Computed values

Calculations on an O atom (neighbours Ga at 1.89 Å (which has 4 O), Zn at 1.95 Å (4 O), In at 2.30 Å (6 O), In at 2.50 Å (5 O); 3.98 Å from the defect) at an O vacancy (charge +2; the missing O was bonded to 3 In and 1 Zn; nearest metals In at 2.1 Å, Zn at 2.2 Å, In at 2.4 Å, In at 2.9 Å and Ga at 3.0 Å) in a-InGaZnO4 with LAK on r2SCAN geometries (remark: such values missed their lab check; a learned potential made the glass) yield an oxygen-17 quadrupolar coupling C_Q of 3.87 MHz and an electric-field-gradient (EFG) asymmetry η of 0.50.